First-principles data

| crystal | space group | system | functional | remark | result |
|---|---|---|---|---|---|
| Cu₂WP₂Cl₂ | - | Nb substitutional on W in a sheet, substitution level 1/4 | HSE06 | doubtful | electron affinity 3.95 eV |
| InPb | R-3m | (11-20) surface, 14.0 Å film | PBE | - | mean distance to the nearest neighbour 3.320 Å; distance between the film's outermost nuclei 11.74 Å; shortest distance between two atoms 3.261 Å |
| MgCdZnO₃ | P3m1 | P substitutional on O (next to 3 Cd and 3 Zn), substitution level 1/12 | PBE | doubtful: it includes the strain energy of another functional's geometry | substitution energy 4.51 eV |
| Rb8SnGeS8 | F-43m | - | PBEsol+D3(BJ) | - | calculated band gap 2.02 eV |
| Pb₃SnI₈ | P2/m | sheet, 1-layer slab | LDA | doubtful: it includes the strain energy of another functional's geometry | formation energy -0.87 eV/atom |
| CsRbPt₃S₄(110) surface | Fmm2 | thickness t = 5.5 Å | r2SCAN | - | ionization potential 3.44 eV |
| BiSbSeTe₂ | - | sheet | PBEsol | doubtful | ionization potential 5.73 eV |
| Ga2SeS | P-6m2 | Bi substituting for S, 1 in 8 | r2SCAN+rVV10 | doubtful: two programs disagree under rev-vdW-DF2 | lattice constant c 15.97 Å; change in volume per atom 3.068 % |